First-principles data

compound & symmetry & theory & shear modulus G [GPa] & Young's modulus [GPa] & ν & crystallographic density D$_x$ [g/cm³] & bulk modulus (K) [GPa] & universal elastic anisotropy index \\
\hline
Ru$_2$BaSi$_2$ & Fddd & r2SCAN & 49.3 & 129 & 0.31 & 6.46 & 113 & 0.76 \\
NbRbTeO$_6$ & Imma & r2SCAN & 90.0 & 217 & 0.21 & 4.89 & 124 & 0.08 \\
La$_4$AsTe$_2$S & P2/m & r2SCAN+rVV10 & 36.9 & 93.7 & 0.27 & 6.26 & 67.9 & 1.9 \\
Zn$_2$Pt$_2$YBa & P-3m1 & r2SCAN & 18.3 & 50.6 & 0.38 & 8.99 & 69.1 & 0.32 \\
Pt$_3$MnO$_6$ & Cmmm & r2SCAN+U & 76.7 & 206 & 0.34 & 10.7 & 216 & 0.99 \\
InPt$_6$Fe & P4/mmm & r2SCAN & 76.2 & 206 & 0.35 & 18 & 232 & 0.32 \\
Co$_2$Si$_3$P & P-4m2 & r2SCAN & 65.7 & 175 & 0.34 & 5.21 & 178 & 0.67 \\
SrGaSi & P63/mmc & r2SCAN & 45.4 & 108 & 0.19 & 4.30 & 54.5 & 0.28 \\
Ag3VSe2S2 & Cmm2 & r2SCAN+rVV10 & 8.5 & 22.9 & 0.35 & 4.60 & 25.2 & 2.3 \\
Sr2Ni5B4 & C2/m & r2SCAN & 66.1 & 169 & 0.28 & 6.09 & 125 & 0.61 \\
PtPd$_2$Ge$_4$ & C2/m & r2SCAN & 52.4 & 138 & 0.32 & 9.67 & 120 & 1.3 \\
Al$_2$Pd$_8$Fe & C2/m & r2SCAN & 49.1 & 134 & 0.37 & 10 & 172 & 1.9 \\